| crystal | symmetry | system | theory | remark | top zone-centre optical mode [1/cm] | lab value |
|---|---|---|---|---|---|---|
| trigonal ordered Ga0.5In0.5As0.5Sb0.5 | P3m1 | - | PET-MAD-S 1.6 (machine-learned potential) | without LO-TO splitting | 261 | - |
| rhombohedral CdBe3S2Se2 | R3m | on the lattice of Be3ZnS2Se2 | DFT (r2SCAN) | without LO-TO splitting | 667 | - |
| tetragonal titanium niobium molybdenum silicide (Ti3NbMoSi3) | P4mm | - | SevenNet-l3i5 (machine-learned potential) | without LO-TO splitting | 361 | - |
| trigonal zirconium lead platinum sulfide (ZrPbPtS6) | P3m1 | on the lattice of ZrSnPtS6 | r2SCAN+rVV10 | without LO-TO splitting | 353 | - |
| Y2CuTe | R3m | - | DFT-PBEsol | without LO-TO splitting | 168 | - |
| SrPdCuGe2 | I-4m2 | - | hybrid DFT (HSE06) | without LO-TO splitting | 200 | - |
| monoclinic barium lanthanum niobium oxide (Ba2LaNbO6) | C2/m | - | r2SCAN+D3(BJ) | without LO-TO splitting | 771 | - |
| tetragonal ordered MgSi0.5Ge0.5As2 | I-4 | - | DFT-PBEsol | without LO-TO splitting | 381 | - |
| rhombohedral Al5PBi2Sb2 | R3m | +1.6% biaxial strain in the (0001) plane | DFT (r2SCAN) | without LO-TO splitting | 416 | - |
| rutile TaO2 | P42/mnm | - | DFT (r2SCAN) | doubtful; without LO-TO splitting | 707 | - |
| Zn3MoN4 | I-42m | - | HISS | without LO-TO splitting | 920 | - |
| hexagonal lithium iodate | - | - | PET-OMAD-S+D3(BJ) (machine-learned potential) | without LO-TO splitting | 729 | highest zone-centre phonon = 848 cm⁻¹ (single crystal, E1 polar mode, Raman) |